{"compound": "CS2", "space_group": "P4_2/mnm, No. 136", "system": "pressure: 2 GPa", "method": "HSE06+D3", "lowest zone-center optical phonon frequency (negative if imaginary) [cm⁻¹]": 63.60}
{"compound": "WIrCoCu", "space_group": "F-43m, No. 216", "method": "MACE-MPA-0 (machine-learned potential)", "lowest zone-center optical phonon frequency (negative if imaginary) [cm⁻¹]": 132.0}
{"compound": "NbCoSi", "space_group": "F-43m, No. 216", "system": "same cell size and shape as MoCoSi", "method": "SevenNet-l3i5 (machine-learned potential)", "lowest zone-center optical phonon frequency (negative if imaginary) [cm⁻¹]": 252.6}
{"compound": "Rb3CoH6", "space_group": "Fm-3m, No. 225", "method": "hybrid DFT (HSE06)", "lowest zone-center optical phonon frequency (negative if imaginary) [cm⁻¹]": 78.59}
{"compound": "ordered Cd0.4Zn0.6S0.2Se0.8", "space_group": "R3m, No. 160", "method": "Stillinger-Weber (force field)", "lowest zone-center optical phonon frequency (negative if imaginary) [cm⁻¹]": 40.58}
{"compound": "TiNiGe", "space_group": "P-6m2, No. 187", "method": "PET-OMat-S (machine-learned potential)", "lowest zone-center optical phonon frequency (negative if imaginary) [cm⁻¹]": 107.4}
{"compound": "Zn4N", "space_group": "Pm-3m, No. 221", "method": "DFT (PBEsol)", "lowest zone-center optical phonon frequency (negative if imaginary) [cm⁻¹]": -86.18}
{"compound": "CoPdSi4", "space_group": "P4/mmm", "method": "PET-OMat-S (machine-learned potential)", "lowest zone-center optical phonon frequency (negative if imaginary) [cm⁻¹]": 128.1}